Simulation summary

MACE-MPA-0 (machine-learned potential) predicts that a HfPd4Zn5(110) slab in P4/mmm, no. 123 (film 6.5 angstroms in thickness) has a surface energy of 1.3 J/m².

MS-PBEl gives a UCrO4(001) slab in P2_1/c, no. 14 (film 10.7 angstroms in thickness) (remark: doubtful: it includes the strain energy of another functional's geometry) a surface energy of 0.9 J/m².

DFT (r2SCAN) gives a Rb2KAt3(11-20) slab in P-3m1, no. 164 (film 7.8 angstroms in thickness) a surface energy of 0.2 J/m².

hybrid DFT (HSE06) gives a Ti4SiBi2(101) slab in I4/mcm, no. 140 (film 8.9 angstroms in thickness) (remark: doubtful: it includes the strain energy of another functional's geometry) a surface energy of 1.4 J/m².

DFT (r2SCAN) gives a TiMo8(100) slab in C2/m, no. 12 (film 18.0 angstroms in thickness) a surface energy of 3.3 J/m².

hybrid DFT (HSE06) gives a GaAl5(11-20) slab in P-6m2, no. 187 (film 8.5 angstroms in thickness) (remark: doubtful: it includes the strain energy of another functional's geometry) a surface energy of 0.8 J/m².

DFT (LDA) gives a ZrTiAg(110) slab in P4/nmm, no. 129 (film 9.8 angstroms in thickness) (remark: doubtful: it includes the strain energy of another functional's geometry) a surface energy of 2.0 J/m².

DFT (LDA) gives a BaInAs(100) slab in Pnma, no. 62 (film 7.8 angstroms in thickness) (remark: doubtful: it includes the strain energy of another functional's geometry) a surface energy of 0.8 J/m².

DFT-PBEsol predicts that the (001) surface of IrAsTe in P21/c (12.4 Å film) has a surface energy of 1.0 J/m².

HISS gives a TaAlB(001) slab in Cmcm, no. 63 (film 6.2 angstroms in thickness) (remark: doubtful: it includes the strain energy of another functional's geometry) a surface energy of 2.7 J/m².

MS2 predicts that an ordered Cs0.5Li0.5Cl(100) slab in P4/nmm, no. 129 (film 12.1 angstroms in thickness) (remark: doubtful: it includes the strain energy of another functional's geometry) has a surface energy of 0.2 J/m².

DFT (r2SCAN) gives a Ga3Al2N2P3(100) slab in I-4m2, no. 119 (film 3.6 angstroms in thickness) (remark: doubtful: the cells may differ in a second way, such as a distortion that only some of them made, so their differences needn't come from the stated change) a surface energy of 0.7 J/m².